Computed values

formula & space group & system & functional & remark & result \\
\hline
CSi$_3$ & R3m & - & PBEsol & - & near-Fermi-level density of states (DOS, window half-width ≈ 0.2 eV) 0.223 states/eV per atom; Fermi velocity averaged over the Fermi surface 8.080 10⁵ m/s \\
modified-fluorite RuO$_2$ & - & (001) face, 9.6 Å thick film & PBEsol & - & near-Fermi-level density of states (DOS, window half-width ≈ 0.2 eV) 0.468 states/eV per atom \\
half-Heusler NiMnSb & F-43m & (110) surface, 4.2 Å film & PBE & - & near-Fermi-level density of states (DOS, window half-width ≈ 0.2 eV) 0.655 states/eV per atom; largest local magnetic moment (spin contribution) 3.697 μB \\
MnP-type PtGe & Pnma & (010) face, 3.7 Å thick film & PBEsol & doubtful & near-Fermi-level density of states (DOS, window half-width ≈ 0.2 eV) 0.325 states/eV per atom \\
InBi & F-43m & - & rVV10 & doubtful & near-Fermi-level density of states (DOS, window half-width ≈ 0.2 eV) 0.112 states/eV per atom \\
fcc Cu & - & (311) face, 10.8 Å thick film & PBE & - & near-Fermi-level density of states (DOS, window half-width ≈ 0.2 eV) 0.266 states/eV per atom \\
B2 TiRu & - & (110) face, 13.1 Å thick film & PBEsol & - & near-Fermi-level density of states (DOS, window half-width ≈ 0.2 eV) 0.639 states/eV per atom \\
AlB2-type LuB$_2$ & P6/mmm & (11-20) face, 6.4 Å thick film & r²SCAN & doubtful & near-Fermi-level density of states (DOS, window half-width ≈ 0.2 eV) 0.472 states/eV per atom \\